## Ba$_3$O (Cmme)
HSEsol+SOC results
calculated band gap: 0.00 eV

## Ti$_2$Ni$_3$ (Cmcm), uniaxially strained by +2% along [100]
r²SCAN results
longest distance from Ni to its first shell of neighbours: 2.834 Å
mean transverse strain: -0.573 %